compound  space group  functional  net spin moment [μB per atom]
MgSc$_{2}$YN  P4/mmm  r²SCAN  0.1
Mg$_{3}$ScY$_{4}$  P4/mmm  r²SCAN  0.0
IrNi$_{2}$Hf  P4/mmm  r²SCAN  0.1
Fe$_{2}$La$_{2}$Si$_{2}$B  C2/m  r²SCAN  0.0
PuCuKTeS$_{2}$  P2$_{1}$/m  r2SCAN+rVV10  0.0
GaIrBa$_{4}$  C2/c  r²SCAN  0.0
In$_{5}$CoMg  P4/mmm  r²SCAN  0.0
CeSI  Pbca  r2SCAN+rVV10  0.3
Ru$_{2}$PdO$_{6}$  P321  r²SCAN  0.0
NbTiCrO$_{6}$  P4$_{2}$nm  r2SCAN+U  0.0
CrRh4Zn3  Pmmm  r²SCAN  0.0
Ge$_{2}$MoO$_{6}$  C2/c  r2SCAN+U  0.2